Simulation summary

Within r2SCAN on HSE06 geometries, a substitutional technetium impurity at the zinc site in ZnO (+2 charge state, S = 1/2, symmetry close to Cs) (remark: the ground state is unsure) is found to have a N↑ − N↓ summed over all O atoms of 0.18 electrons, a N↑ − N↓ summed over all Tc atoms of 0.79 electrons and a N↑ − N↓ summed over all Zn atoms of 0.03 electrons. Si on Y's site next to a vacancy of O in cubic Y2O3 (Ia-3) (charge +2, spin 1/2, on the Y site with 6 O at a mean 2.28 Å, about C1 symmetry) was studied in r2SCAN on HSE06 geometries, where its N↑ − N↓ summed over all O atoms equals 0.32 electrons, its N↑ − N↓ summed over all Si atoms equals 0.01 electrons and its N↑ − N↓ summed over all Y atoms equals 0.67 electrons. A substitutional sulfur impurity at the oxygen site complexed with a substitutional sulfur impurity at the oxygen site in alpha-quartz SiO2 (charge state +1, total spin 1/2, approximate point group C2) was studied in HSE06, where its N↑ − N↓ summed over all O atoms equals 0.09 electrons, its N↑ − N↓ summed over all S atoms equals 0.88 electrons and its N↑ − N↓ summed over all Si atoms equals 0.03 electrons. Within HSE06, a substitutional rhodium impurity at the titanium site in rutile TiO2 (charge state +2, total spin 3/2, approximate point group C2) (remark: the ground state is unsure) is found to have a N↑ − N↓ summed over all O atoms of 1.76 electrons, a N↑ − N↓ summed over all Rh atoms of 1.31 electrons and a N↑ − N↓ summed over all Ti atoms of -0.07 electrons. Tc on Ti's site in tetragonal SrTiO3 (I4/mcm) (charge +1, spin 1, about C1 symmetry) was studied in HSE06 (remark: some of the distortion may be the host's own), where its N↑ − N↓ summed over all O atoms equals 0.48 electrons, its N↑ − N↓ summed over all Sr atoms equals 0.01 electrons, its N↑ − N↓ summed over all Tc atoms equals 1.45 electrons and its N↑ − N↓ summed over all Ti atoms equals 0.06 electrons. Within DD-PBE0 on HSE06 geometries, a substitutional ruthenium impurity at the zirconium site in baddeleyite (ZrO2) (charge state 0, total spin 1, approximate point group C1) is found to have a N↑ − N↓ summed over all O atoms of 0.40 electrons, a N↑ − N↓ summed over all Ru atoms of 1.57 electrons and a N↑ − N↓ summed over all Zr atoms of 0.03 electrons.